Computed values

Crystal, Space group, System, Method, Calculated smallest direct gap [eV]
WMoSe₂Te₂, Cm, -1.2% uniaxial strain along [010], rev-vdW-DF2, 0.946